DFT results

Task: estimate the WC result for the (10-10) surface plane of cadmoselite (CdSe) (11.2 Å thick).
Answer: ionization energy 5.7 eV
As measured, CdSe (wurtzite, P63mc) has an ionisation energy of 6.5 eV.

Q: What does GGA-PBE give for a two-dimensional structure of BiSbSTe2 (remark: doubtful)?
A: The ionization energy is 5.1 eV.

Q: What does GGA-PBEsol give for the (11-20) surface plane of YScAl2N4 (R-3m) (4.7 Å thick)?
A: The ionization energy is 3.5 eV.

Q: What does HSE06@PBE give for a two-dimensional structure of Sb2S3 (Pnma) (number of layers: 1)?
A: The ionization energy is 5.7 eV.

Task: estimate the r²SCAN+rVV10 result for the (010) surface of Ga2Al2P3As (Cm) (9.8 Å film).
Answer: ionization energy 5.7 eV

Task: estimate the r2SCAN meta-GGA result for a sheet of H2CdO2.
Answer: ionization energy 4.7 eV

Task: estimate the GGA-PBE result for the (010) surface plane of MgZnO2 (Cm) (6.5 Å thick).
Answer: ionization energy 5.7 eV

Task: estimate the r²SCAN+D3(BJ) result for the (100) surface of ThGeO4 (I41/amd) (10.9 Å film).
Answer: ionization energy 7.3 eV